## KLaO6Sn2 (Imm2)
r²SCAN+D3(BJ) results
E_form: -2.4 eV per atom

## Nb2Ru3Ti (P4/mmm)
LAK results
E_form: -0.5 eV per atom

## ordered AlP0.6Sb0.4 (R3m)
r²SCAN+D3(BJ) results
E_form: -0.4 eV per atom

## Ag2AlInS3Se (P1)
DFT (PBEsol) results
E_form: -0.6 eV per atom

## Nb3W4 (I4/mmm)
HSE06 hybrid DFT results
E_form: 0.0 eV per atom

## As3Cd2KZn2 (R-3m)
LAK results
remark: doubtful: it includes the strain energy of another functional's geometry
E_form: -0.3 eV per atom

## Hf4PtS6Se4 (P3m1)
PET-MAD-S 1.6+D3(BJ) (machine-learned potential) results
E_form: -1.5 eV per atom

## In3GaAlSb5 (R3m)
DFT-LDA results
remark: doubtful: it includes the strain energy of another functional's geometry
E_form: -0.1 eV per atom

## AsCaMg2P (P3m1), 1 + 1 superlattice
r2SCAN meta-GGA results
E_form: -1.1 eV per atom

## Mg3Ag2In (P4/mmm)
r2SCAN meta-GGA results
E_form: -0.2 eV per atom

## BeSSeTeZn2 (Cm)
DFT (PBEsol) results
E_form: -0.6 eV per atom

## NaBaLaWO6 (F-43m)
DFT (PBEsol) results
E_form: -2.7 eV per atom

## C2HfMo2N (P3m1)
TPSS results
remark: doubtful: it includes the strain energy of another functional's geometry
E_form: -0.5 eV per atom

## Al6Ge5 (R-3c)
DFT-LDA results
remark: doubtful: it includes the strain energy of another functional's geometry
E_form: 0.0 eV per atom

## LuN2Nb (P63/mmc)
PET-MAD-S 1.6 (machine-learned potential) results
E_form: -1.8 eV per atom

## NiSiP (F-43m)
HSE06 hybrid DFT results
remark: doubtful: it includes the strain energy of another functional's geometry
E_form: -0.1 eV per atom